Calculations on the conversion of surface-bound WOF4 and AlH3 into surface-bound AlH3F and WOF3 on W(110) with harmonic transition-state theory on RPBE//rev-vdW-DF2 yield a log10 of the forward rate constant in s⁻¹ (200 °C, per site at unit coverages) of 4.3, a log10 of the forward rate constant in s⁻¹ (300 °C, per site at unit coverages) of 5.6, a log10 of the forward rate constant in s⁻¹ (400 °C, per site at unit coverages) of 6.6 and a log10 of the backward rate constant in s⁻¹ (300 °C, per site at unit coverages) of -10.5.
Calculations on interstitial H in amorphous InGaZnO4 of low density (5.24 g/cm³) (charge -1, as a hydroxyl whose O is bonded to Zn at 1.96 Å, Zn at 2.16 Å, In at 2.22 Å, with the next O 1.97 Å from H) with r²SCAN (remark: a learned potential made the glass; this method's wavenumbers just missed their lab check) yield a harmonic O-H stretch wavenumber of 3411 cm-1, a O-H bond length of 0.984 Å and a Bader charge of H of 0.62 e.
Calculations on a complex of an oxygen interstitial defect and a hydrogen interstitial defect (O_i–H_i) in 4H-SiC (4H phase, S = 1/2 center with net charge 0 e, local symmetry close to C1) with DD-PBE0 on HSE06 geometries (remark: this charge is never the stable one) yield a net spin on all the C atoms of 0.29 electrons, a net spin on all the H atoms of 0.01 electrons, a net spin on all the O atoms of 0.01 electrons and a net spin on all the Si atoms of 0.69 electrons.
Calculations on F/Al(111) (fcc) with one F adatom per cell (surface cell area 111 Å²) with LAK + Boltzmann transport (remark: the same calculation in r2SCAN missed its lab check) yield a diffuseness 1 - p of electron scattering (share of drift momentum lost, 0 if specular) of 0.498, an added resistivity times thickness per surface of a thick film of 4.81 μΩ cm nm, a diffuse-scattering cross-section per defect of 2.3 Å² and a rise in resistivity times thickness over the clean surface's, scaled to one defect per nm² of 0.22 μΩ cm nm.
Calculations on the dissociation of adsorbed RuF into adsorbed Ru and F on Ru(0001) with 15.7 preadsorbed Si atoms per nm² (lateral cell area: 1.02 nm²) with rev-vdW-DF2 (remark: this method missed its lab check on clean surfaces' barriers; the barrier may be too high, as the path starts above the reactants' lowest state; the saddle has no imaginary mode on a rigid slab; the layer is metastable; an earlier saddle may be higher) yield an activation barrier from the adsorbed reactant of 0.56 eV, a reverse activation barrier from the separately adsorbed products of 0.61 eV and an energy of the transition state less that on the clean surface, both relative to the gas of -1.41 eV.
With HSE06 on r2SCAN geometries, we obtain for a Zn atom (bonded to 4 O; to 3 O without the defect; 3.26 Å from the defect) at an O vacancy (charge 0; the missing O was bonded to 1 Ga and 2 Zn; nearest metals Zn at 1.3 Å, Ga at 1.8 Å, Zn at 2.8 Å, Ga at 3.0 Å and Zn at 3.1 Å) in amorphous oxide of Ga and Zn in the atomic ratio 2:1 (remark: such values missed their lab check; a learned potential made the glass; includes a lasting rearrangement of the glass) a quadrupole coupling C_Q of ⁶⁷Zn of 18.9 MHz.
Calculations on an anatase TiO2 supercell of 12 formula units with 2 Ti replaced by Sc and 1 O vacancy (most stable of the configurations tested, unstressed, P1 space group, axes in the ideal anatase setting with a ≤ b) with PBEsol on r2SCAN+rVV10 geometries (remark: this method missed its lab check) yield an optical permittivity along a of 5.98, an optical permittivity along b of 5.47 and an optical permittivity along c of 5.50.
With r²SCAN, we obtain for interstitial O in amorphous In-Ga-Zn oxide (In:Ga:Zn = 1:3:6) (at a site where it rests at charge 0 as a peroxide ion, with O bonded to Zn at 1.92 Å, Zn at 1.95 Å, Zn at 2.24 Å, and O bonded to Zn at 1.98 Å, Zn at 2.10 Å, Fermi level at the conduction band minimum, against ½O2) (remark: a learned potential made the glass; not checked against measurements, and a related check on crystals missed; one site in one model; includes a lasting rearrangement of the glass) a formation energy (charge -2) of -0.79 eV.
With r2SCAN+rVV10, we obtain for a vacuum-separated Hf0.5Zr0.5O2 (011) slab containing 6 cation layers and constructed from the monoclinic structure (space group P21/c) (alternately stacked hafnium and zirconium planes, uncoated) (remark: not checked against measurements) a mean bond length in cation layer 1 (counted from the surface, mean of both faces) of 2.069 Å, a mean bond length in cation layer 2 (counted from the surface, mean of both faces) of 2.129 Å and a mean bond length in cation layer 3 (counted from the surface, mean of both faces) of 2.134 Å.
Calculations on a single tungsten adatom on Mo(110) whose surface layer is a quarter Ni with r2SCAN+rVV10 (remark: the added element's arrangement is assumed) yield a distance to the nearest Ni atom (at its lowest site) of 2.33 Å, a height above the clean surface's outermost atom (at its lowest site) of 1.45 Å, a Bader charge (at its lowest site) of -0.08 e and a magnitude of its Hirshfeld spin moment (at its lowest site) of 0.00 μB.
With r2SCAN+rVV10//rev-vdW-DF2, we obtain for the reaction CH2CH* → CH2C* + H* on Ru/Si-terminated CsCl-type RuSi(110) (remark: the same calculation in rev-vdW-DF2 missed its lab check) an activation barrier from the adsorbed reactant of 0.30 eV.
With r2SCAN+rVV10 with PBEsol's Born charges and ε∞, we obtain for a rutile TiO2 supercell (8 formula units) with 1 Zr substituting for Ti ((110) film at +2% biaxial strain, space group Cm, the ideal rutile cell's axes a ≤ b, single domain at 0 K and fixed strain) (remark: this method missed its lab check; functionals disagree on how polar it is; for one orientation of the dopants; the cell is polar, so this may be a frozen ferroelectric's response; its symmetry isn't settled; undoped rutile TiO2 comes out much too soft) a lowest principal static permittivity of 109, a middle principal static permittivity of 1260 and a highest principal static permittivity of 4030.